When B5AlP5As in P3m1 (+1.5% axial strain in the [11-20] direction) is calculated with PET-OMat-S (machine-learned potential), the strain energy is 2.256 meV atom⁻¹ and the uniaxial stress σ (positive in tension) is 3.631 GPa.
When PbSnMgTe3 in Imm2 (+1% (100) biaxial strain) is calculated with vdW-DF2, the strain energy is 1.265 meV atom⁻¹ and the half-trace of the in-plane stress tensor (compression negative) is 0.560 GPa.